Sr6LiMgIn4 [C2/m, no. 12] was studied in r2SCAN meta-GGA, where its average distance from Mg to its 14 nearest neighbors equals 3.783 angstrom and its average distance from Li to its 14 nearest neighbors equals 3.784 angstrom.